Calculated properties

methyl-terminated amorphous SiO2 with residual OH (2.8 Si-CH3 and 1.4 OH per nm²), a model of SiOCH, reaction OH* + tBuCOOH → O2CtBu* + H2O (tBuCOOH = pivalic acid), 1.45 nm² cell, gas at 10 Pa by transition-state theory on optB88-vdW//r²SCAN+rVV10 (remark: r2SCAN+rVV10 missed its lab check on sticking probabilities; one patch of a glass that a learned potential made; the slab may have a lower form) => base-10 logarithm of the per-site net rate in s⁻¹ at 150 °C, assuming no competing reactions -2.7, base-10 logarithm of the per-site net rate in s⁻¹ at 250 °C, assuming no competing reactions -2.5, base-10 logarithm of the per-site net rate in s⁻¹ at 350 °C, assuming no competing reactions -2.3, base-10 logarithm of the per-site net rate in s⁻¹ at 450 °C, assuming no competing reactions -2.1